Computed values

Crystal  System  Method  Remark  Result
wurtzite ZnO(0001) with a bridging hydroxyl coverage of 5.6 OH/nm²  reaction O-H* + SiH2Cl2 → O-SiH2Cl* + HCl (first ligand exchange), surface supercell of 1.08 nm²  r2SCAN+rVV10  not checked against measurements; other bonds change too; the polar slab has an unscreened field  E_rxn (separated products vs. separated reactants) -0.56 eV
the reaction AlI* + H* → Al* + HI* on Mo(110)  -  r2SCAN+rVV10//rev-vdW-DF2  this method puts whole depositions too far uphill  reaction energy relative to isolated adsorbed species, without coadsorbate interactions 2.13 eV
surface reaction Ir(CH3NC(CH3)NCH2)(ads) → Ir(ads) + CH3NC(CH3)NCH2(ads) on IrAl(110), Al/Ir-terminated  -  optB88-vdW//rev-vdW-DF2  this method puts whole depositions too far uphill  reaction energy relative to isolated adsorbed species, without coadsorbate interactions -0.03 eV
the reaction RuOF* → RuO* + F* on Ru(0001) precovered with 23.6 B per nm²  1.02 nm² cell  r2SCAN+rVV10//rev-vdW-DF2  this method puts whole depositions too far uphill; a pose with a barely broken bond is lower; an adsorbed state may be short-lived; the surface itself rearranges; the layer rearranges into a lower form than its reference; the layer has a lower arrangement that the search missed; the search may have missed a lower arrangement of the layer  reaction energy relative to isolated adsorbed species, without coadsorbate interactions -0.84 eV
AlN(0001) with 75% of the surface Al atoms bearing NH2 and 25% bearing NH3  reaction MoO2Br2 → MoO2Br2* (in which the surface's N-H bond parts), supercell area of 1.00 nm²  r2SCAN+rVV10  not checked against measurements; the polar slab has an unscreened field  reaction energy to the adsorbed products relative to the separated reactants (annealed surface) -0.76 eV
clean W(110)  reaction SiH3(NiPr2) → SiH2(NiPr2)* + H* (SiH3(NiPr2) = (diisopropylamino)silane) at a full inhibitor layer of butanethiol (bound by BuSH → C4H9* + S* + ½ H2; 2.7 per nm²), supercell area of 1.48 nm²  r2SCAN+rVV10  not checked against measurements; the inhibitors move aside, over an unknown barrier  ΔEr for forming the adsorbed products from the non-interacting reactants -2.37 eV
amorphous HfO2 surface bearing 6.7 OH groups per nm²  reaction O-H* + Ru(tmm)(CO)3 → O-Ru(CO)3(tmm·H)* (Ru(tmm)(CO)3 = tricarbonyl(trimethylenemethane)ruthenium) at a full inhibitor layer of acetylacetone (enol) (bound by Hacac + OH* → C5H7O2* + H2O; 3.3 per nm²), less one molecule per cell,, supercell area of 1.19 nm²  r2SCAN+rVV10  not checked against measurements; one patch of a glass that a learned potential made  ΔEr for forming the adsorbed products from the non-interacting reactants 0.71 eV
elementary step cyclo[C(CH2CH3)(SiI)CHCHCHCH]* ⟶ cyclo[C(CH2CH3)(Si)CHCHCHCH]* + I* on the Ru/Si-terminated (110) facet of RuSi in the CsCl structure  -  optB88-vdW//rev-vdW-DF2  not checked against measurements  reaction energy relative to isolated adsorbed species, without coadsorbate interactions -0.05 eV
the reaction SiH2N(CH3)2* → N(CH3)2* + SiH2* on Sc/Si-terminated ScSi(010) (axes c < a < b)  -  RPBE//rev-vdW-DF2  not checked against measurements; the program warned about an electronic state  reaction energy relative to isolated adsorbed species, without coadsorbate interactions -0.17 eV
surface reaction NiCl2(ads) + Al(ads) → AlCl(ads) + NiCl(ads) on Al/Ni-terminated NiAl(110)  -  RPBE//rev-vdW-DF2  this method puts whole depositions too far uphill  reaction energy relative to isolated adsorbed species, without coadsorbate interactions -1.18 eV
the reaction MoI2* → MoI* + I* on Si-terminated tetragonal MoSi2(112)  -  RPBE//rev-vdW-DF2  this method puts whole depositions too far uphill  reaction energy relative to isolated adsorbed species, without coadsorbate interactions -0.04 eV
PH3* dissociation to PH2* + H* on the NiSi(111) surface exposing both Ni and Si  -  RPBE//rev-vdW-DF2  not checked against measurements  reaction energy relative to isolated adsorbed species, without coadsorbate interactions -0.85 eV
SiClCH3* → CH3* + SiCl* on the Si-terminated ZrSi2(021) surface (c < a < b)  -  r2SCAN+rVV10//rev-vdW-DF2  not checked against measurements  reaction energy relative to isolated adsorbed species, without coadsorbate interactions -0.60 eV
dissociation step *Rh(CH2CHCH2)(CO) → *Rh(CO) + *CH2CHCH2 on the (110) facet of RhAl terminated by both Al and Rh  -  optB88-vdW//rev-vdW-DF2  this method puts whole depositions too far uphill  reaction energy relative to isolated adsorbed species, without coadsorbate interactions 0.47 eV
reaction tmeda* → CH3N(CH3)CH2CHN(CH3)CH3* + H* on Si-terminated CoSi2(111)  tmeda: tetramethylethylenediamine  RPBE//rev-vdW-DF2  not checked against measurements  reaction energy relative to isolated adsorbed species, without coadsorbate interactions 0.25 eV
CH2N(C)CH2* decomposition to CH2NC* + CH2* on an Ni-terminated δ-Ni2Si(100) slab with axes labelled so that b < a < c  -  optB88-vdW//rev-vdW-DF2  not checked against measurements  reaction energy relative to isolated adsorbed species, without coadsorbate interactions -0.31 eV
Ti(NH3)I* dissociation to Ti(NH3)* + I* on the TiN(100) surface exposing both N and Ti  -  RPBE//rev-vdW-DF2  this method puts whole depositions too far uphill  reaction energy relative to isolated adsorbed species, without coadsorbate interactions 1.01 eV
CH4(a) → CH3(a) + H(a) on the Ni(111) facet  -  optB88-vdW//rev-vdW-DF2  not checked against measurements  reaction energy relative to isolated adsorbed species, without coadsorbate interactions 0.02 eV
Si0.5Ge0.5(100)-(2×1), with one H on each dimer atom  reaction Si-H* + SiH3Me → Si-SiH2Me* + H2 (SiH3Me = methylsilane), 1.22 nm² cell  rev-vdW-DF2//r2SCAN+rVV10  not checked against measurements; one random arrangement of the alloy; other bonds change too  ΔEr for forming the adsorbed products from the non-interacting reactants -0.29 eV; reaction energy including product desorption, relative to the separated reactants -0.25 eV; desorption energy E_des of the gas-phase product 0.04 eV
Zn2SiO4 with an amorphous structure  reaction Si-O + HF → Si-F + H-O of one molecule with one Si-O bond, arithmetic mean across 3 typical bonds  r2SCAN on r2SCAN+rVV10 geometries  the same calculation in r2SCAN+rVV10 missed its lab check on reaction energies; a learned potential made the glass; the search is unsure in glasses with a metal; many such bonds gave no path; at some sites the attacked bond doesn't fully break  ΔE_rxn (vs. free molecule + empty glass, negative = favourable) -0.13 eV
CH2(a) → CH(a) + H(a) on the Si-terminated (110) face of Mo5Si3  -  optB88-vdW//rev-vdW-DF2  not checked against measurements  reaction energy relative to isolated adsorbed species, without coadsorbate interactions -0.17 eV
decomposition Ir(CH2CHCH2)(CO)3* → Ir(CH2CCH2)(CO)3* + H* over Si-terminated IrSi(011), indexed with b < a < c  -  rev-vdW-DF2  this method puts whole depositions too far uphill  reaction energy relative to isolated adsorbed species, without coadsorbate interactions -0.35 eV
clean (001) surface of silicon with 2×1 periodicity  reaction BH3(g) → BH2* + H* (dissociative adsorption; BH2 goes to the As atom and H to the Si atom) at the two atoms of one dimer (bare Si and bare As), surface supercell of 2.36 nm²  HSE06-D3(BJ)//r2SCAN+rVV10  not checked against measurements; its electronic state is in doubt; other bonds change too  E_rxn (product vs. separated reactants) -1.66 eV
methylated a-SiO2 (SiOCH model) with 2.8 Si-CH3 and 1.4 OH per nm²  reaction O-H* + BuCN → O-(BuCN·H)* (BuCN = pentanenitrile), supercell area of 1.45 nm²  HSE06-D3(BJ)//r2SCAN+rVV10  not checked against measurements; one patch of a glass that a learned potential made; the slab may have a lower form  reaction energy to the adsorbed products relative to the separated reactants (annealed surface) -0.83 eV
Al(N(CH3)2)3(ad) + ScCl3(ad) → Al(N(CH3)2)3Cl(ad) + ScCl2(ad) on Al3Sc(111) (Al/Sc-terminated)  -  rev-vdW-DF2  this method puts whole depositions too far uphill  reaction energy relative to isolated adsorbed species, without coadsorbate interactions 0.64 eV
reaction Ru(acac)2(CO)* → Ru(acac)2* + CO* on Al-terminated RuAl(100)  acac: acetylacetonate  RPBE//rev-vdW-DF2  this method puts whole depositions too far uphill  reaction energy relative to isolated adsorbed species, without coadsorbate interactions 0.92 eV
H-terminated Si(111) with one H per top-layer Si atom  etch step (*Si)SiCl3 + Cl2(g) → *SiCl + SiCl4(g) (Cl2 breaking the last Si-Si back bond; once the site has reacted with 2 HCl), cell area 1.15 nm²  rev-vdW-DF2//r2SCAN+rVV10  not checked against measurements  reaction energy at infinite separation of both reactants and products -3.18 eV
the reaction CH2NCH2* → CH2NCH* + H* on Si-terminated tetragonal WSi2(112)  -  r2SCAN+rVV10//rev-vdW-DF2  not checked against measurements  reaction energy relative to isolated adsorbed species, without coadsorbate interactions 0.24 eV
amorphous Ta2O5 surface bearing 4.7 OH groups per nm²  reaction [C5H7O2]* + MoCl5 → Cl* + [C5H7O2]MoCl4* at a full inhibitor layer of acetylacetone (enol) (bound by Hacac + OH* → C5H7O2* + H2O; 3.1 per nm²), less one molecule per cell,, supercell area of 1.27 nm²  optB88-vdW//r2SCAN+rVV10  not checked against measurements; in the adsorbed product the ligand only bridges to the surface; one patch of a glass that a learned potential made; the slab has a lower form  ΔEr for forming the adsorbed products from the non-interacting reactants -1.05 eV
amorphous Si3N4 with 4.3 NH2 and 4.3 NH per nm²  reaction C2H7ClNSi* + H* → C2H8ClNSi at a full inhibitor layer of dichlorodimethylsilane (bound by SiMe2Cl2 + H* → SiC2H6Cl* + HCl; 2.6 per nm²), 1.16 nm² cell  r2SCAN+rVV10  this method missed its lab check on layers' densities and losses; its edge-sharing tetrahedra may be unusually reactive; one patch of a glass that a learned potential made; the slab has a lower form  E_rxn, separated final state 3.49 eV
the reaction CH3C(C)NH2* → CH3C(C)NH* + H* on Rh(111)  -  RPBE//rev-vdW-DF2  not checked against measurements  reaction energy relative to isolated adsorbed species, without coadsorbate interactions 0.09 eV
reaction TiI4* + SiH3* → TiI3* + SiH3I* on Si-terminated C49-TiSi2(021) (axes a < c < b)  -  r2SCAN+rVV10//rev-vdW-DF2  this method puts whole depositions too far uphill; the surface itself rearranges  reaction energy relative to isolated adsorbed species, without coadsorbate interactions 1.15 eV